Computed values

Calculations on Sc2Se3 (P21/m) (at 300 K) with r²SCAN+rVV10 yield a frequency below which heat is carried in 100 nm grains (50%) of 60 cm-1 and a frequency below which heat is carried in 100 nm grains (90%) of 156 cm-1.
Calculations on Ca$_4$SSb$_2$ (No. 122) with r²SCAN+rVV10 and r²SCAN (remark: signs depend on the cell's orientation) yield a piezoelectric strain coefficient (d14) of 16.3 pC/N and a piezoelectric strain coefficient (d36) of 57.8 pC/N.